Calculated properties

α-cristobalite SiO2(101) surface with 4.9 OCH3 groups per nm², C atom (in CH3; bonded to 3 H, and to C of the surface) of reacted AlMe3 (split into C2H6Al (on O) and C2H6 (with CH3 from the slab, with no bond to the surface)), adsorbed at an areal density of 0.61/nm²
functional: r2SCAN+rVV10
remark: other products may be lower
d(C–H): 1.09 Å
carbon–carbon bond length to the surface: 1.52 Å
perpendicular height above the outermost heavy atom of the adsorbate-free substrate: 0.9 Å

hydrolysis of the In–As bond in the InAs cluster model In(OH)2(H2O)-AsH2 by H2O in aqueous solution, hydrolytic cleavage in neat water with 2 additional explicit waters
functional: ωB97M-V/SMD//B3LYP-D4
remark: this method missed its lab check; the change with temperature is unreliable; the metal has fewer neighbors than in many solids, so may react far more easily than its film; the metal may hold too few waters; ωB97M-V's barriers on metals are below measured ones
Gibbs free energy of activation ΔG‡ at 80 °C for the greatest climb from the reactants or any previously reached minimum: 113.6 kJ/mol
decadic logarithm of the Eyring–Polanyi rate per bond in s⁻¹ at 80 °C in neat water: -3.9
Gibbs free energy of activation ΔG‡ at 160 °C for the greatest climb from the reactants or any previously reached minimum: 129.5 kJ/mol
decadic logarithm of the Eyring–Polanyi rate per bond in s⁻¹ at 160 °C in neat water: -2.7

HfZrO4 in Pc, La on Zr's site next to Y on Hf's site, polar orthorhombic phase, Hf and Zr in alternate (001) planes, charge 0, atom: Zr with 8 O at 2.00 to 2.51 Å, 3.5 Å from the defect
functional: r2SCAN ΔSCF
remark: such values missed their lab check, which had only other elements
Zr 3d binding energy shift with respect to the pristine bulk: 0.03 eV
initial-state component of the zirconium 3d XPS chemical shift, referenced to the defect-free host: 0.00 eV
screening contribution to the Zr 3d binding-energy shift with respect to the pristine crystal: 0.03 eV

wurtzite AlN in P6_3mc, no. 186, V_N–B_Al pair, total spin moment of 0 μB in the +1 charge state and 1 μB in the 0 charge state
functional: HISS
remark: such values missed their lab check
FWHM at 0 K of the luminescence from hole capture by a centre of charge 0: 0.72 eV

cleavage of hydrogen from surface-bound C2H4, with CH2CH and H both staying adsorbed, on NiAl(100) terminated by aluminum
functional: optB88-vdW//rev-vdW-DF2
remark: the same calculation in rev-vdW-DF2 missed its lab check
activation energy (Ea) relative to the adsorbed reactant state: 1.32 eV
energy of the activated complex relative to the reactant in the gas phase: -0.53 eV

amorphous mixed oxide of indium, gallium and zinc in the atomic proportions 2:3:1, O atom (bonded to 1 In and 2 Ga; 3.39 Å from the defect) at an O vacancy with one H 2.9 Å away (charge -1; as H on metal; the missing O was bonded to 1 In and 2 Ga; the metals nearest to the vacant site are Ga at 1.4 Å, Ga at 1.6 Å, In at 2.2 Å, Ga at 2.8 Å and Ga at 3.5 Å)
functional: LAK on r2SCAN geometries
remark: such values missed their lab check; a learned potential made the glass; metals trap two of the electrons, and in HSE06 such forms are almost never as stable as charge +1
¹⁷O quadrupolar coupling constant C_Q: 4.73 MHz

polar orthorhombic (Pca21) ZrO2 with N on 3.12% of the anion sites and compensating vacancies on 1.56% of the O sites, (001) film at -2% biaxial strain, Zr32O61N2 cell, uniform polarization reversal with the polar and spacer layers swapping roles
functional: HSE06 on r2SCAN+rVV10 geometries
calculated band gap (at the transition state): 4.3 eV

layer-ordered wurtzite AlN with all dopants in every second basal plane (Mg on 25% and Zr on 25% of all cation sites), stress-free Al24Mg12Zr12N48 supercell, coherent polarization reversal via the layered hexagonal structure
functional: r2SCAN+rVV10
V‡ per cation site: 23.23 Å3
saddle-point c/a ratio: 1.255
calculated band gap (at the transition state): 2.0 eV

wurtzite ZnO in P6_3mc, no. 186, Re_Zn defect, charge +2, spin 3/2, about Cs symmetry, nucleus: Zn with 4 O at 1.96 to 2.07 Å, 3.47 Å from the atom with the most spin, mean of 2 alike
functional: r2SCAN on HSE06 geometries
⁶⁷Zn quadrupolar coupling constant CQ: 11.5 MHz
Voronoi spin population of the atom: 0.009 electrons

amorphous mixed oxide of indium, gallium and zinc in the atomic proportions 2:1:3, Zn atom (bonded to 4 O; 3.06 Å from the defect) at an O vacancy holding one H (charge -1; as H on metal; the missing O was bonded to 2 In and 2 Zn; nearest metals In at 1.4 Å, In at 2.3 Å, Zn at 2.4 Å, Zn at 3.1 Å and Zn at 3.1 Å)
functional: HSE06 on r2SCAN geometries
remark: such values missed their lab check; a learned potential made the glass; it may ionize in a larger cell; metals trap two of the electrons, and in HSE06 such forms are almost never as stable as charge +1
nuclear quadrupole coupling constant C_Q of ⁶⁷Zn: 13.0 MHz

reaction Ti(N(CH3)2)2Cl2* → Ti(CH3NCH2)(N(CH3)2)Cl2* + H* on Al-terminated Al3Ti(110) precovered with 5.0 C2H5 per nm², 1.4 nm² surface supercell
functional: rev-vdW-DF2
remark: the barrier may be too high, as the path starts above the reactants' lowest state; the program warned about an electronic state; the layer rearranges into a higher form than its reference, and a lower one may exist
dTS(C-H), breaking bond: 2.62 Å
rigid-slab imaginary frequency at the first-order saddle point, given as a positive number: 384 1/cm
zero-point energy correction to the forward activation energy: -0.20 eV

zircon-type ZrSiO4, Ag_Si defect
functional: r2SCAN with HSE06 band edges
remark: less sure for a partly filled d or f shell; the host's gap may be too narrow
trap level Et − Ev (2+/0): 1.24 eV
trap depth Ec − Et (2+/0): 5.21 eV
trap level Et − Ev (0/−): 1.77 eV
trap depth Ec − Et (0/−): 4.68 eV
trap level Et − Ev (−/2−): 3.07 eV
trap depth Ec − Et (−/2−): 3.37 eV

the aqueous cleavage of the Si-N bond of SiF3-N(SiH3)2 (a cluster model of silicon nitride) by HF2⁻, 1 further explicit water, etchant at 1 mol/L, associative path
functional: LC-ωPBE-D3(BJ)/SMD//B3LYP-D4
remark: this method missed its lab check; with so few waters the separated reactants lie too high, so the etchant seems too reactive
G(reactant complex) − G(separated reactants) at 25 °C: 41.3 kJ/mol
relative free energy ΔG of the adduct IM1 at 25 °C (separated reactants taken as zero): -18.0 kJ/mol
ΔG(isolated reactants → TS2) at 25 °C (Si-O formation and 2 H transfers in TS2): 31.5 kJ/mol
ΔG(separated reactants → adduct Int2) at 25 °C: -27.3 kJ/mol
ΔG‡ for Si-N bond cleavage via TS3 measured from the separated reactants at 25 °C: -20.9 kJ/mol
Gibbs free energy of the product complex relative to the separated reactants at 25 °C: -59.4 kJ/mol

indium zinc oxide (amorphous, 2 In per 1 Zn), Zn atom (bonded to 4 O; 2.66 Å from the defect) at an O vacancy holding one H (charge -1; as H on metal; the missing O was bonded to 3 In and 1 Zn; nearest metals In at 1.8 Å, In at 2.3 Å, Zn at 2.7 Å, In at 3.7 Å and In at 3.8 Å)
functional: HSE06 on r2SCAN geometries
remark: such values missed their lab check; a learned potential made the glass; it may ionize in a larger cell; metals trap two of the electrons, and in HSE06 such forms are almost never as stable as charge +1
nuclear quadrupole coupling constant C_Q of ⁶⁷Zn: 38.8 MHz

a single Ag adatom at a B step (with a triangular microfacet) of Rh(111)
functional: transition-state theory on PBEsol
remark: the same calculation in r2SCAN+rVV10 missed its lab check on barriers
k_terrace per path for hopping (T = 25 °C): 3.2e+10 s⁻¹

Pca2₁ HfO2 with 6.25% Lu on cation sites, compensated by vacancies on 1.56% of O sites, epitaxial constraint: polar phase (111), biaxial strain +2%, orientation of lowest energy for this phase, 1 SQS, Hf30Lu2O63
functional: r2SCAN+rVV10
remark: not checked against measurements
calculated band gap (counting any defect levels): 3.9 eV

amorphous Nb2O5 network, one triplet O2 molecule, guest at the transition state in a single cell's bottleneck, centred 1.9 Å from the closest atom of the undisturbed network, shortest nonbonded contact O···O = 2.32 Å
functional: r2SCAN+rVV10
remark: a learned potential made the glass; the search can miss sites where the gas takes an electron or reacts; what the saddle joins is unconfirmed; the top is approximate, as no saddle converged
harmonic vibrational frequency of the guest's highest mode with the glass atoms frozen: 1510 1/cm
2nd highest harmonic vibrational wavenumber of the guest in the rigid glass: 340 1/cm
3rd highest harmonic frequency of the guest (host atoms fixed): 310 1/cm
rigid-host harmonic frequency ω of guest mode 4 (in descending order of frequency): 240 1/cm
rigid-host harmonic frequency ω of guest mode 5 (in descending order of frequency): 230 1/cm

Ru in P6_3/mmc, no. 194, brittle cleavage along a (0001) sheet of Sn solutes occupying Ru lattice sites, 1 Sn per 4 primitive in-plane unit cells (planar density 3.95 × 10¹⁴ cm⁻²), electrically neutral cell, fracture plane between layers initially 2.13 Å apart
functional: DFT-r2SCAN
remark: not checked against measurements; r2SCAN probably overstates the clean faces' magnetism
rigid ΔW_sep per Sn atom (doped minus pure crystal): -1.96 eV
maximum traction under rigid separation: 33.0 GPa
relative change in peak traction with respect to the pure crystal: -16.8 %

ZrF4 (β polymorph), (-111) surface, reaction Zr(Me2amd)3* + F* → Zr vacancy + ZrF(Me2amd)3(g) (Me2amd = N,N'-dimethylacetamidinate) at a top Zr atom (originally bonded to 6 F), surface unit cell of 1.80 nm²
functional: HSE06-D3(BJ)//r2SCAN+rVV10
remark: not checked against measurements
desorption energy of the etching product: 3.02 eV

indium gallium oxide (amorphous, 1 In per 5 Ga), In atom (neighbours O at 2.08, 2.11, 2.16, 2.25 and 2.26 Å; nearest metal Ga at 3.14 Å), no defects, quench #3
functional: DFT-r2SCAN
remark: not checked against measurements; a learned potential made the glass
initial-state indium 1s core-electron binding energy minus its mean value in the film without defects: 0.24 eV

first intermediate in the aqueous cleavage of the Si-O bond of Si(NH2)3-OSiH3 (a cluster model of silicon oxynitride) by F⁻ with NH4⁺, 3 further explicit waters, etchant at 1 mol/L, its parts already together, associative path; at this point: adduct
functional: ωB97M-V/SMD//B3LYP-D4
Wiberg bond index (WBI) for the Si-O bond to the departing group: 0.55
net atomic charge of the silicon centre from intrinsic atomic orbitals: 1.76 e
leaving O atom charge (IAO): -1.02 e

zinc-blende CdTe, V_Cd–Na_Cd pair, most stable configuration of each charge state
functional: DD-r2SCAN
remark: the pair may not be bound; not checked against measurements
lowest principal value of the defect elastic dipole, q = -3, Fermi energy at the valence-band maximum (expansion positive): -5.2 eV
intermediate principal double-force moment of the defect (elastic dipole, positive = expansive), charge -3, Fermi level at the top of the valence band: -5.1 eV
maximum eigenvalue of the elastic dipole tensor Pij for q = -3 and EF = E_VBM (positive = expansive): -4.8 eV

amorphous sp²-BN, reaction B-N + H2S → B-SH + H-N of one molecule with one B-N bond, single 1.41 Å bond picked for low TS energy, attacked B 3-fold coordinated by N, leaving N 3-fold coordinated by B with its other bonds at 112° and 123° to this one
functional: transition-state theory on r2SCAN+rVV10
remark: not checked against measurements; the glass is a bond-switching model; other bonds change too; the highest of 2 saddles; rough, as the saddle's unstable mode wasn't resolved; the attacked bond doesn't fully break; no tunnelling or back reaction
log10 of the attempt frequency in s⁻¹ at 900 °C, including the zero-point energy factor: 10.5

bare molybdenum (110) substrate, band of the in-plane vibration of H bonded to three Mo (the lower in wavenumber of 2 such; one mode per cell) at the reacting site before the step C5H5* + H* → CpH (earlier: CpH dissociates at a bond to H), 1.1 nm² supercell
functional: r2SCAN+rVV10
remark: such values missed their lab check in r2SCAN+rVV10
harmonic vibrational wavenumber ν̃: 763 1/cm
ν̃_harm with H replaced by ²H: 540 1/cm